DFT results

Within MACE-MPA-0+D3(BJ) (machine-learned potential), ordered Mo0.75W0.25Se2 in #6 is found to have an energy relative to the R3m order of -0.483 meV/atom.
Within DFT-HSE06, BaO3Sr3 in #46 is found to have an energy relative to the R3m order of 3.092 meV/atom.
Within DFT-r2SCAN, AsAu3KNa2P in #8 (Cm configuration) (remark: doubtful: it includes the strain energy of another functional's geometry) is found to have an energy relative to the R3m order of 0.425 meV/atom.
Within PBEsol+D3(BJ), Be3STe3Zn in #44 (Cm-ordered, unlike-pair fraction 42%) (remark: doubtful: it includes the strain energy of another functional's geometry) is found to have an energy relative to the R3m order of 7.065 meV/atom.
Bi3InSe6 in R-3m (R-3m order with 17% unlike pairs) was studied in MACE-MPA-0 (machine-learned potential) (remark: doubtful: it includes the strain energy of another functional's geometry), where its energy relative to the R3m order equals -0.043 meV/atom.
Within DFT-HSE06, CrNbTaTiW4 in #166 (R-3m-ordered, unlike-pair fraction 100%) (remark: doubtful: it includes the strain energy of another functional's geometry) is found to have an energy relative to the R3m order of -0.324 meV/atom.
ordered Ba0.5Ca0.5Se0.5Te0.5 in #11 (Pm-ordered, unlike-pair fraction 50%) was studied in DFT-HSE06, where its energy relative to the R3m order equals -1.507 meV/atom.
Rb3SeTaTe3 in #36 (Cm-ordered, unlike-pair fraction 40%) was studied in PET-OMat-S (machine-learned potential) (remark: doubtful: the cells may differ in a second way, such as a distortion that only some of them made, so their differences needn't come from the stated change), where its energy relative to the R3m order equals -1.848 meV/atom.
RaSSrTe in #11 (Pm-ordered, unlike-pair fraction 50%) was studied in DFT-HSE06, where its energy relative to the R3m order equals -2.551 meV/atom.
Bi3SbTe6 in #166 (R-3m-ordered, unlike-pair fraction 17%) was studied in MACE-MPA-0 (machine-learned potential) (remark: doubtful: it includes the strain energy of another functional's geometry), where its energy relative to the R3m order equals 0.286 meV/atom.
AgCo3NbNi in #8 (Cm-ordered, unlike-pair fraction 33%) was studied in MACE-MPA-0 (machine-learned potential), where its energy relative to the R3m order equals -1.938 meV/atom.
Within PET-OMat-S (machine-learned potential), Ca3Cu7MgZn in #166 (R-3m-ordered, unlike-pair fraction 0%) is found to have an energy relative to the R3m order of 5.773 meV/atom.
Within TPSSh, SrLaAsSe in C2 (remark: doubtful: it includes the strain energy of another functional's geometry) is found to have an energy relative to the R3m order of 10.79 meV/atom.
AISe in #160 (Pm-ordered, unlike-pair fraction 50%) was studied in MACE-MPA-0 (machine-learned potential), where its energy relative to the R3m order equals 0.000 meV/atom.
AlGa3N3P in #44 (Cm-ordered, unlike-pair fraction 42%) was studied in HSE12 (remark: doubtful: it includes the strain energy of another functional's geometry), where its energy relative to the R3m order equals 25.36 meV/atom.
Within mBEEF, BeZn3TeS3 in Imm2 (Cm order with 42% unlike pairs) (remark: doubtful: it includes the strain energy of another functional's geometry) is found to have an energy relative to the R3m order of 8.771 meV/atom.